{"compound": "a-InGaZnO (In:Ga:Zn = 1:1:4)", "system": "O atom (bonded to 2 Ga and 1 Zn; 2.91 Å from the defect) at an O vacancy holding one H (charge +1; as H on metal; the missing O was bonded to 2 Ga and 1 Zn; nearest metals Zn at 1.9 Å, Ga at 1.9 Å, Ga at 1.9 Å, Ga at 3.2 Å and Ga at 3.4 Å)", "method": "r²SCAN", "remark": "not checked against measurements; a learned potential made the glass; without the cell's charged background, about 0.2 eV higher per unit of positive charge; with the core hole its sign may differ", "initial-state ΔBE(O 1s) vs. the O mean in the defect-free film [eV]": 0.27, "O 1s binding energy shift in the initial-state approximation, relative to the same atom without the defect [eV]": 0.32}
{"compound": "non-crystalline In-Ga oxide of metal composition In:Ga = 1:5", "system": "O atom (bonded to 4 Ga; 3.05 Å from the defect) at an O vacancy holding two H (charge +2; as one H on metal and a hydroxyl; the missing O was bonded to 3 Ga; nearest metals Ga at 2.0 Å, Ga at 2.2 Å, Ga at 2.6 Å, Ga at 3.2 Å and Ga at 3.4 Å)", "method": "r²SCAN", "remark": "not checked against measurements; a learned potential made the glass; without the cell's charged background, about 0.2 eV higher per unit of positive charge; with the core hole its sign may differ", "initial-state ΔBE(O 1s) vs. the O mean in the defect-free film [eV]": 0.26, "O 1s binding energy shift in the initial-state approximation, relative to the same atom without the defect [eV]": 0.02}
{"compound": "InGaZnO4 (amorphous)", "system": "O atom (bonded to 1 In and 2 Ga; 2.62 Å from the defect) at interstitial H (charge +1; as a hydroxyl; nearest metals In at 2.4 Å, In at 2.6 Å, Ga at 2.9 Å, In at 3.0 Å and Ga at 3.1 Å)", "method": "r²SCAN", "remark": "not checked against measurements; a learned potential made the glass; without the cell's charged background, about 0.2 eV higher per unit of positive charge; with the core hole its sign may differ", "initial-state ΔBE(O 1s) vs. the O mean in the defect-free film [eV]": -0.09, "O 1s binding energy shift in the initial-state approximation, relative to the same atom without the defect [eV]": 0.23}
{"compound": "Ga2O3 (amorphous)", "system": "O atom (bonded to 3 Ga; 3.35 Å from the defect) at an O vacancy (charge 0; the missing O was bonded to 3 Ga; nearest metals Ga at 1.5 Å, Ga at 1.6 Å, Ga at 2.5 Å, Ga at 3.3 Å and Ga at 3.3 Å)", "method": "r²SCAN", "remark": "not checked against measurements; a learned potential made the glass; with the core hole its sign may differ", "initial-state ΔBE(O 1s) vs. the O mean in the defect-free film [eV]": -0.26, "O 1s binding energy shift in the initial-state approximation, relative to the same atom without the defect [eV]": -0.23}